Computed values

Formula  Space group  System  Functional  Remark  Highest zone-center phonon [cm-1]
B2 W₀.₅Mo₀.₅  -  +2% biaxial strain in the (001) plane, other dimensions held  EAM (force field)  without LO-TO splitting  181
Nb11W  Immm  -  DFT (PBEsol)  without LO-TO splitting  216
tetragonal SnNiIr₂  P4/mmm, no. 123  -  DFT (r2SCAN)  without LO-TO splitting  221
orthorhombic SnPb₃S₃Te  Amm2, no. 38  -  PET-OMAD-S (machine-learned potential)  without LO-TO splitting  207
CrNi4Au3  I4/mmm  -  PET-OMat-S (machine-learned potential)  without LO-TO splitting  228
orthorhombic PbV₅  Cmmm, no. 65  -  PET-MAD-S 1.6 (machine-learned potential)  without LO-TO splitting  302
tetragonal PbFe₇  I4/mmm, no. 139  -  PET-OMat-S (machine-learned potential)  without LO-TO splitting  271
monoclinic CuCaSbTe₃  P2₁/m, no. 11  -  MACE-MPA-0 (machine-learned potential)  doubtful: it relaxed to a cell whose proportions differ from the given one's by over 8%; without LO-TO splitting  162
PuRh3  Pm-3m  +3.6% biaxial strain in the (111) plane  SG4  without LO-TO splitting  191
tetragonal Ni₄PdCo₂Pt  P-4m2, no. 115  -  EAM (force field)  without LO-TO splitting  282
rhombohedral Mo₂PbIn₂O₈  R-3m, no. 166  -  MACE-MPA-0 (machine-learned potential)  without LO-TO splitting  852
tetragonal Co₅Y₂As₂  P4/mmm, no. 123  -  PET-OMat-S (machine-learned potential)  without LO-TO splitting  334
tetragonal BiGaRh₂Nb₂  I-42d, no. 122  -  MACE-MPA-0 (machine-learned potential)  without LO-TO splitting  216
Pt2Cu3  I4/mmm  -  EAM (force field)  doubtful: it relaxed to a cell whose proportions differ from the given one's by over 8%; without LO-TO splitting  254
tetragonal W₈Ni  I4/mmm, no. 139  -  MACE-MPA-0 (machine-learned potential)  without LO-TO splitting  174
trigonal MgHg₅S₃Se₃  P3m1, no. 156  -  PET-OMat-S (machine-learned potential)  without LO-TO splitting  334
Mn16GaGe  C2/m  -  DFT (PBEsol)  without LO-TO splitting  324
tetragonal Rh₂Mo  I4/mmm, no. 139  -  DFT (PBEsol)  without LO-TO splitting  246
monoclinic SnZnCu₂Se₃Te  Cm, no. 8  -  SevenNet-l3i5 (machine-learned potential)  without LO-TO splitting  206
monoclinic AgK₂AsSeS₃  Cm, no. 8  -  MACE-MPA-0 (machine-learned potential)  without LO-TO splitting  358
hexagonal Lu  P6₃/mmc, no. 194  -1.5% uniaxial strain along [11-20]  hybrid DFT (HSE06)  without LO-TO splitting  123
tetragonal Ir₇GeSi₆  P4/mmm, no. 123  -  SevenNet-0 (machine-learned potential)  without LO-TO splitting  428
tetragonal Cu₃Au₄  I4/mmm, no. 139  -  EAM (force field)  doubtful: it relaxed to a cell whose proportions differ from the given one's by over 8%; without LO-TO splitting  206
orthorhombic AgNiF₄  Cmmm, no. 65  -  PET-OMat-S (machine-learned potential)  doubtful: it relaxed to a cell whose proportions differ from the given one's by over 8%; without LO-TO splitting  422